FeCo4 in I4/m by r2SCAN with spin-orbit coupling, self-consistent => magnetic anisotropy constant K (r²SCAN, self-consistent) 0.30 MJ/m³, MAE per magnetic atom (r2SCAN, self-consistent) 0.021 meV
Sc3Cu2S3 in No. 139 by r2SCAN => average volume per atom 16.9 Å3/atom
MoTaC in No. 129 by r2SCAN => formation energy from the elements -0.47 eV/atom
Sc3Ni5Cu7Cd3 in P3m1 by r2SCAN => modulus of rigidity 62 GPa, Young's modulus of elasticity 163 GPa
Ti2CO2 in No. 15 by r2SCAN+rVV10 => magnetic moment per atom 0.00 μB/atom
Al2BaTeO6 in No. 7 by r2SCAN => magnetic moment per atom 0.00 μB/atom
SnZnRhMn in No. 119 by r2SCAN => maximum magnetic moment on an individual atom 3.92 μB, magnetization 0.76 T, absolute value of the spin polarization at EF 3 %, energy of the lowest non-ferromagnetic order relative to the ferromagnetic state 29.2 meV per magnetic atom
CuNiV2Si2(101) surface in No. 31 by r2SCAN => specific surface energy 2.35 J m-2